Computed values

Compound & Space group & System & Theory & Remark & Result & lab value \\
\hline
GeSi3 & Cm & +1% uniaxial strain along [100], other dimensions held & DFT (LDA) & - & hole mass (harmonic mean over directions) 0.180 m_e & - \\
KH₂PO₃S & Cm & (010) biaxial strain, ε = -0.5% & optB88-vdW & - & mean electron effective mass 0.46 m_e & - \\
RuPdTi₂Ge₄ & Pm & - & SevenNet-0 (machine-learned potential) & without LO-TO splitting & highest zone-center phonon frequency 260 cm-1 & - \\
boron nitride & - & freestanding sheet & DFT-PBE & - & calculated band gap 4.73 eV & - \\
alpha-AgSbS2 & C2/c & -1.5% uniaxial strain along [001] & DFT (r2SCAN) & - & energy relative to the unstrained cell 0.622 meV/atom; uniaxial stress, positive in tension -0.545 GPa & - \\
silicon(IV) oxide & C2 & - & revPBE+D3(BJ) & - & hole mass (harmonic mean over directions) 4.561 m_e & - \\
Fe₃GaO₆ & R3 & (0001) biaxial strain, ε = +0.5% & DFT-PBE & - & strain normal to the (0001) plane -0.434 % & - \\
Zr₅C₂N₃ & R3̄m & - & r²SCAN+rVV10 & - & calculated band gap 0.00 eV & - \\
Cr₂MoO₉ & P3̄m1 & with the lattice vectors of W₂MoO₉ & DFT-PBE & - & density of states within about 0.4 eV of the Fermi level 0.588 states/eV per atom; spin polarisation near the Fermi level -30.29 %; largest spin moment on one atom 0.390 μB & - \\
Sn₄SiGe₃ & P3m1 & (0001) biaxial strain, ε = +1.5% & DFT-PBEsol & - & volume 28.7 Å³/atom & - \\
NiAs-type CrTe & P63/mmc & - & revTPSS & - & net magnetic moment 1.97 μB/atom & saturation moment per atom = 1.25 μB \\
AgScP2O7 & I-4m2 & at 2.5 GPa & DFT-PBEsol & - & volume 10.2 Å³/atom & - \\
Ga2AlAs2Sb & P3m1 & - & DFT (r2SCAN) & - & formation energy -0.39 eV/atom & - \\
TaWS₃Se & - & freestanding sheet, uniaxial strain ε_yy = +2%, y in-plane and ⊥ shortest lattice vector & r²SCAN+rVV10 & - & density of states within about 0.2 eV of the Fermi level 0.431 states/eV per atom & - \\
WMo₃S₈ & Imm2 & (010) biaxial strain, ε = -1.2% & DFT (LDA) & doubtful & mean electron effective mass 0.51 m_e & - \\
CdZnSnGeO₆ & R3 & - & DFT-PBE & doubtful: it includes the strain energy of another functional's geometry & formation energy -1.34 eV/atom & - \\
Ta3VO10 & Pm & -3% uniaxial strain along [010] & DFT-PBE & - & energy relative to the unstrained cell 8.945 meV/atom; uniaxial stress, positive in tension -6.705 GPa & - \\
MnNiBAs & Pm & under 6 GPa & DFT-PBEsol & - & volume 10.8 Å³/atom & - \\
stannite-type copper zinc tin sulphide & - & under uniaxial strain of -0.8% in the [001] direction & revPBE+D3(BJ) & - & calculated smallest direct gap 0.174 eV & - \\
EuPdPtAs2 & P4/nmm & +1.5% biaxial strain in the (001) plane & SevenNet-0 (machine-learned potential) & - & energy relative to the unstrained cell 1.760 meV/atom; mean in-plane stress, positive in tension 0.940 GPa & - \\
rutile SnO2 & P42/mnm & +3% biaxial strain in the (001) plane, other dimensions held & DFT (LDA) & doubtful & energy relative to the unstrained cell 24.53 meV/atom & - \\
Sr₂ZrRuO₆ & C2/m & - & DFT-PBE & - & volume 13.4 Å³/atom & - \\
InSe & I4/mcm & - & DFT-PBEsol & - & density 6.078 g/cm³; mean distance to the nearest neighbour 2.807 Å; lattice constant a 7.933 Å; lattice constant c 6.730 Å; mean distance from the Se site to its 2 nearest neighbours 2.621 Å & InSe (phase not stated): density = 5.55 g/cm³ \\
Sc₂GeTe₄ & R3m & - & DFT (LDA) & - & calculated band gap 0.00 eV & - \\
Mo2SSe3 & P3m1 & -0.75% biaxial strain in the (0001) plane & PBE+D3(BJ) & - & volume 18.9 Å³/atom & - \\
Sn₄C₉Si₃ & P3m1 & (0001) biaxial strain, ε = +2.4% & rVV10 & - & volume 13.9 Å³/atom & - \\
SrSc₂HfO₆ & P4/mmm & under 3 GPa & DFT-PBEsol & - & calculated band gap 1.69 eV & - \\
WSiC2 & P63mc & -1.5% biaxial strain in the (0001) plane & DFT-PBE & - & lowest optical phonon at the zone centre (negative if imaginary) 50.30 cm⁻¹ & - \\
LaRu2Si2 & I4/mmm & - & WC & - & density of states within about 0.2 eV of the Fermi level 0.444 states/eV per atom & - \\
MgZn₂Te₃ & Imm2 & (001) biaxial strain, ε = +1% & DFT-PBE & - & mean electron effective mass 0.11 m_e & - \\
MnCo3 & Pm-3m & on the lattice of TiCo3 & MACE-MPA-0 (machine-learned potential) & without LO-TO splitting & highest zone-center phonon frequency 209 cm-1 & - \\
hexagonal-diamond Ge & P63/mmc & -2.25% uniaxial strain along [11-20], other dimensions held & DFT-PBEsol & - & mean distance to the nearest neighbour 2.427 Å; shortest distance from Ge to its first shell of neighbours 2.427 Å; longest distance from Ge to its first shell of neighbours 2.457 Å & - \\